DFT results

[DFT (PBEsol)] Ta₂B (ditantalum boride) in R3m: lowest zone-center optical phonon frequency (negative if imaginary) = -45.13 1/cm